DFT results

Within GGA-PBEsol, tetragonal HgInAlTe4 (space group I-4) (uniaxial strain ∥ [110]: -1.2%) is found to have a ΔE vs. the undeformed cell of 0.763 meV per atom and a uniaxial stress (tension positive) of -0.581 GPa.